Simulation summary

formula; space group; functional; result
Ca3WO6; C2/m; r²SCAN; "electron effective mass along b 0.74 m0; electron effective mass m_e* at 5° from c 1.4 m0; effective mass of conduction electrons along a direction inclined 5° to the reciprocal lattice vector a* 8.3 m0"
ordered InAs0.75P0.25; Pmm2, No. 25; r2SCAN+rVV10; "effective electron mass in the a direction 0.032 m0; electron effective mass along b 0.033 m0; effective electron mass in the c direction 0.034 m0"
NdHo3S6; P21/m; r²SCAN; "electron effective mass along b 0.41 m0; electron effective mass at 10° from the normal to the ab plane 0.91 m0; electron effective mass at 10° from the a axis 1.5 m0"
AsKMg; P4/nmm, No. 129; r2SCAN+rVV10; "electron effective mass in the ab plane 0.18 m0; effective electron mass in the c direction 0.20 m0"
CsF6PuSn; P1, No. 1; r²SCAN; effective electron mass in the a direction 9.9 m0
AgC2MgO6; P-1, No. 2; r²SCAN; "electron effective mass at 5° from the a axis 4.2 m0; electron effective mass along a direction 5° from [01−1] 14 m0"
BrCs2I5Ti; I4mm, No. 107; r2SCAN+rVV10; "electron effective mass in the ab plane 1.5 m0; effective electron mass in the c direction 8.3 m0"
Ca3S7Sn2; Ima2, No. 46; r2SCAN+rVV10; "electron effective mass along b 1.4 m0; effective electron mass in the a direction 2.5 m0; effective electron mass in the c direction 11 m0"
MoTe6W2; P-6m2, No. 187; r2SCAN+rVV10; "electron effective mass in the ab plane 0.56 m0; effective electron mass in the c direction 1.5 m0"
O7Pb4Rb2; P-1, No. 2; r²SCAN; "effective electron mass in the a direction 0.60 m0; electron effective mass along a direction 13° from [01−1] 0.81 m0; electron effective mass along a direction 11° from [011] 1.8 m0"
BaS3V; Cmc2_1, No. 36; r²SCAN; "electron effective mass along b 2.3 m0; effective electron mass in the a direction 6.0 m0; effective electron mass in the c direction 7.8 m0"
CuLaSSrTe2; Cmcm, No. 63; r2SCAN+rVV10; "effective electron mass in the a direction 0.36 m0; electron effective mass along b 0.70 m0; effective electron mass in the c direction 0.89 m0"
Ac2CrMgO6; P2_1/c, No. 14; r2SCAN+U; "electron effective mass at 26° from the normal to the ab plane 4.3 m0; electron effective mass along a direction 9° from [10−1] 6.6 m0; electron effective mass along b 21 m0"
marcasite-type RuTe2; -; r²SCAN; "electron effective mass along b 0.57 m0; effective electron mass in the a direction 0.84 m0; effective electron mass in the c direction 1.0 m0"
AgBaSeTe2Y; Cmcm, No. 63; r2SCAN+rVV10; "effective electron mass in the a direction 0.33 m0; electron effective mass along b 0.69 m0; effective electron mass in the c direction 0.89 m0"
Ca2MnNb2O8; C2/c, No. 15; r2SCAN+U; "electron effective mass m_e* at 10° from c 4.0 m0; effective mass of conduction electrons along a direction inclined 10° to the reciprocal lattice vector a* 14 m0"
ordered BaTe0.75S0.25; Pmmm, No. 47; r2SCAN+rVV10; "electron effective mass along b 0.40 m0; effective electron mass in the a direction 0.43 m0; effective electron mass in the c direction 0.45 m0"
Bi2NaO6Os; R3, No. 146; r²SCAN; "electron effective mass in the ab plane 3.6 m0; effective electron mass in the c direction 5.3 m0"
Li3OsCl8; C222; r²SCAN; "effective electron mass in the a direction 2.6 m0; electron effective mass along b 16 m0"
Bi3F6N; Pbcm, No. 57; r²SCAN; "effective electron mass in the a direction 0.54 m0; electron effective mass along b 0.59 m0; effective electron mass in the c direction 3.8 m0"
Ba2NpO6Pb; C2/m, No. 12; r²SCAN; "electron effective mass along b 2.1 m0; electron effective mass at 16° from the a axis 3.4 m0; electron effective mass at 16° from the normal to the ab plane 5.6 m0"
GdRbS2; R-3m, No. 166; r2SCAN+rVV10; "electron effective mass in the ab plane 0.59 m0; effective electron mass in the c direction 0.74 m0"
La6CrGe2S14; P1; r²SCAN; "electron effective mass at 16° from the b axis 2.0 m0; electron effective mass at 16° from the a axis 2.4 m0; m_e* (⊥ ab) 9.6 m0"
NH4F·NH3; Pca21; r2SCAN+rVV10; "electron effective mass along b 0.56 m0; effective electron mass in the a direction 0.56 m0; effective electron mass in the c direction 0.57 m0"